Computed values

Compound & Theory & Remark & Result \\
\hline
trigonal SiO$_2$ (10$\bar{1}$0) deposited on Cr$_2$O$_3$ (01$\bar{1}$2) & r2SCAN+rVV10 with HSE06 band edges & - & hole barrier from SiO$_2$ into Cr$_2$O$_3$ -1.62 eV; electron barrier from Cr$_2$O$_3$ into SiO$_2$ 1.70 eV \\
MgV$_2$O$_6$ (001) contacted by CaAg (010) & r2SCAN+rVV10 with HSE06 band edges & this method failed a lab check: a barrier's change between two metals on one substrate & barrier height Φ$_{Bn}$ 0.525 eV; barrier height Φ$_{Bp}$ 3.46 eV \\